Within DFT-LDA, Y₂CoRh₂Ge (C2/m) (remark: doubtful: it includes the strain energy of another functional's geometry) is found to have a formation energy referenced to the R-3m phases of Y₂Rh₃Ge and Y₂Co₃Ge of -0.351 meV atom⁻¹.